First-principles data

Pd2Ni6N (Fm-3m, no. 225); DFT (r2SCAN); DOS within ~0.2 eV of E_F 1.264 states/eV per atom